monoclinic Ga2AlAs3 (No. 8), (001) biaxial strain, ε_∥ = -1%; HSEsol; calculated largest E_g near the Fermi energy: 1.871 eV; calculated energy separation between the highest filled and lowest empty states: 1.871 eV
Al, (111) film, about 9 Å thick; PBEsol+SOC; mean density of states in a window of roughly ±0.2 eV centred on E_F: 0.458 states/eV per atom
Y2ScInN4 (Pmmm); GGA-PBE; lattice parameter a: 3.390 Å; unit-cell edge length b: 4.755 Å; c: 6.759 Å; ρ: 6.000 g/cm^3; mean nearest-neighbor separation: 2.356 Å; average distance from Y to its 6 nearest neighbors: 2.389 Å
orthorhombic SbSI (No. 62), Br-on-I substitution (Br_I), on 1 of 8 sublattice sites; PET-OMat-S+D3(BJ) (machine-learned potential); energy of substitution: -0.29 eV